Computed values

Compound & Space group & Case & Theory & Remark & Result \\
\hline
ZrRhPdNi & Pmmm & Au substituting for Rh, 1 in 8 & r²SCAN & doubtful & M_tot per cell 2.376 μ_B \\
monoclinic Pt3Sn4 & #12 & - & LDA & - & electronic DOS in a window of about ±0.2 eV centered on the Fermi energy 0.322 states/eV per atom \\
tetragonal Y2TeSe & #99 & - & GGA-PBEsol & - & electronic DOS in a window of about ±0.2 eV centered on the Fermi energy 0.479 states/eV per atom; avg. Fermi velocity vF 5.618 10⁵ m/s \\
tetragonal ScZrTiAl & #129 & neutral point defect Va_Zr, 32-atom cell, from the pure elements & PET-OMat-S (machine-learned potential) & - & ΔEf 2.55 eV \\
D019 WCo3 & #194 & point defect Mn_W, 1 in 6 & r²SCAN & - & electronic DOS in a window of about ±0.4 eV centered on the Fermi energy 0.855 states/eV per atom; spin polarization ratio near the Fermi energy -16.96 %; M_tot per cell 14.14 μ_B; highest spin moment of any atom 3.461 μ_B \\
triclinic Ag2B2TeSe3 & #1 & - & r²SCAN & - & onset energy of strong light absorption (abs. coeff. 10/μm) 2.583 eV; reflectance (589 nm) 30.72 %; real refractive index (589 nm) 3.486; k (589 nm) 0.043; real refractive index (193 nm) 1.931; k (193 nm) 1.886 \\
Pd4Cu & I4/mmm & (110) surface, 3.9 Å film & r²SCAN+D3(BJ) & doubtful & electronic DOS in a window of about ±0.2 eV centered on the Fermi energy 1.673 states/eV per atom \\
orthorhombic Cu2MnSiS4 & #31 & point defect Te_S (site 2 of 3), 1 in 16 & HSE & - & energy of substitution 1.37 eV \\
tetragonal Ti6MoWFe4 & #139 & - & EAM (force field) & - & polycrystalline shear wave velocity 2.974 km s⁻¹; elastic-constant Debye temperature TD 402.3 K \\
(001) monoclinic Pd3PtGe2 surface & #15 & 3.8 Å film & GGA-PBEsol & - & electronic DOS in a window of about ±0.2 eV centered on the Fermi energy 0.399 states/eV per atom \\
Be2Hf & P6/mmm & (11-20) surface, 15.1 Å film & MS0 & - & electronic DOS in a window of about ±0.2 eV centered on the Fermi energy 0.764 states/eV per atom \\
CsRbPtC2 & P3m1 & (11-20) surface, 11.0 Å film & MS2 & doubtful: it includes the strain energy of another functional's geometry & surface energy per unit area 0.29 J m⁻² \\
triclinic Hf2FeCo3Ni3 & #1 & - & OFR2 & - & electronic DOS in a window of about ±0.4 eV centered on the Fermi energy 1.046 states/eV per atom; spin polarization ratio near the Fermi energy -42.00 %; highest spin moment of any atom 2.280 μ_B \\
tetragonal VW4O12 & #139 & neutral interstitial vanadium, 34-atom cell & r²SCAN+D3(BJ) & - & electronic DOS in a window of about ±0.4 eV centered on the Fermi energy 0.308 states/eV per atom; spin polarization ratio near the Fermi energy 26.91 %; M_tot per cell 8.25 μ_B; highest spin moment of any atom 2.362 μ_B \\
Au5Sn & R32 & Nb substituting for Au (next to 10 Au and 2 Sn), 1 in 20 & HSE & - & electronic DOS in a window of about ±0.4 eV centered on the Fermi energy 0.297 states/eV per atom \\
SrPd2Al & R-3m & - & HISS & - & electronic DOS in a window of about ±0.4 eV centered on the Fermi energy 0.362 states/eV per atom \\
cubic VIr3 & #221 & point defect Pt_Ir, 1 in 24 & mTASK & - & electronic DOS in a window of about ±0.4 eV centered on the Fermi energy 0.515 states/eV per atom \\
Au2ZnAt4 & I-42m & (101) surface, 17.1 Å film & TASK & - & E_vac − E_CBM 3.61 eV \\
La2Ni4GaSi3 & P-4m2 & neutral Ga-on-Ni antisite (site 2 of 3), 30-atom cell & r²SCAN & - & electronic DOS in a window of about ±0.4 eV centered on the Fermi energy 0.584 states/eV per atom \\
triclinic WSnS4 & #1 & - & optB88-vdW & - & volume per atom 21.6 Å^3/atom \\
monoclinic Zr3Cr2N5 & #12 & - & HSE12s & - & electronic DOS in a window of about ±0.2 eV centered on the Fermi energy 0.248 states/eV per atom; spin polarization ratio near the Fermi energy -0.82 %; highest spin moment of any atom 2.514 μ_B \\
tetragonal YCo2BGe & #107 & - & HSE & - & calculated energy gap 0.00 eV \\
Mg2Sc2Au2AgZn & P-4m2 & neutral Sc vacancy, 32-atom cell & r²SCAN & - & average nearest-neighbor outward relaxation at the defect site -0.436 Å; maximum atomic displacement in the host lattice 1.056 Å \\
Fr2Tl3I5 & C2/m & (010) surface, 5.1 Å film & r²SCAN+D3(BJ)-ATM & - & E_vac − E_CBM 1.70 eV \\